| compound | symmetry | system | method | remark | defect formation enthalpy ΔH<sub>f</sub> [eV] |
|---|---|---|---|---|---|
| NiCuAl<sub>3</sub> | P3m1, No. 156 | neutral nickel-site vacancy (V<sub>Ni</sub>), vs. pure elements, 30 atoms/cell | SCAN+rVV10 | doubtful: it includes the strain energy of another functional's geometry | 2.4 |
| Ba<sub>2</sub>LaPd<sub>4</sub>Sn<sub>3</sub> | P-4m2, No. 115 | neutral palladium-site vacancy (V<sub>Pd</sub>) (site 3 of 3), vs. pure elements, 30 atoms/cell | hybrid DFT (HSE06) | doubtful: it includes the strain energy of another functional's geometry | 1.8 |
| Ru<sub>2</sub>CoAl<sub>3</sub> | P4/mmm, No. 123 | neutral ruthenium-site vacancy (V<sub>Ru</sub>), vs. pure elements, 24 atoms/cell | MS0 | - | 1.7 |
| Ga<sub>4</sub>PAsSb<sub>2</sub> | Pmm2, No. 25 | neutral antimony-site vacancy (V<sub>Sb</sub>), vs. pure elements, 32 atoms/cell | DFT (PBEsol) | - | 2.0 |
| tricesium arsenide (Cs<sub>3</sub>As) | P6<sub>3</sub>cm, No. 185 | neutral cesium-site vacancy (V<sub>Cs</sub>) (next to 4 As and 8 Cs), 24-atom cell, Cs-rich growth conditions | PET-OMat-S (machine-learned potential) | - | 0.4 |
| InGa<sub>6</sub>Sb<sub>7</sub> | P1, No. 1 | neutral antimony-site vacancy (V<sub>Sb</sub>) (site 2 of 7), vs. pure elements, 28 atoms/cell | PET-OMat-S (machine-learned potential) | - | 2.0 |
| Zr<sub>5</sub>Ga<sub>2</sub>Sb | Fmmm, No. 69 | neutral gallium-on-antimony antisite defect (Ga<sub>Sb</sub>), vs. pure elements, 32 atoms/cell | DFT (PBEsol) | - | 1.2 |
| Rb<sub>2</sub>LiAlH<sub>6</sub> | P-3m1, No. 164 | neutral aluminum-on-lithium antisite defect (Al<sub>Li</sub>), vs. pure elements, 60 atoms/cell | DFT (r2SCAN) | - | 3.4 |
| Ge<sub>9</sub>Si<sub>7</sub> | Pmm2, No. 25 | neutral germanium-site vacancy (V<sub>Ge</sub>) (site 6 of 9), 32-atom cell, Ge-rich growth conditions | optPBE-vdW | doubtful: it includes the strain energy of another functional's geometry | 2.1 |
| Ca<sub>3</sub>Al<sub>3</sub>Si<sub>2</sub>TaO<sub>14</sub> | P321, No. 150 | neutral calcium-site vacancy (V<sub>Ca</sub>), vs. pure elements, 46 atoms/cell | hybrid DFT (HSE06) | doubtful: it includes the strain energy of another functional's geometry | 11.4 |
| MgY<sub>2</sub>Al | P4/mmm, No. 123 | neutral yttrium-on-aluminum antisite defect (Y<sub>Al</sub>), vs. pure elements, 32 atoms/cell | r²SCAN+D3(BJ)+SOC | - | 1.9 |
| Hf<sub>2</sub>SnSe<sub>6</sub> | C2/m, No. 12 | neutral native selenium interstitial (Se<sub>i</sub>), vs. pure elements, 27 atoms/cell | optB88-vdW | - | 1.2 |
| In<sub>4</sub>NP<sub>3</sub> | Amm2, No. 38 | neutral indium-site vacancy (V<sub>In</sub>) (next to 4 P), vs. pure elements, 32 atoms/cell | vdW-DF-cx | doubtful: it includes the strain energy of another functional's geometry | 1.3 |
| Pd<sub>2</sub>Ge | I4/mmm, No. 139 | neutral palladium-site vacancy (V<sub>Pd</sub>), 24-atom cell, Pd-rich growth conditions | DFT (PBEsol) | - | 1.5 |
| La2Zn4Al3Si | P-4m2 | neutral Si vacancy, 40-atom cell, from the pure elements | r²SCAN+D3(BJ) | - | 1.2 |
| HfNi4Al3 | P4/mmm | neutral Hf vacancy, 32-atom cell, from the pure elements | hybrid DFT (HSE06) | doubtful: it includes the strain energy of another functional's geometry | 2.9 |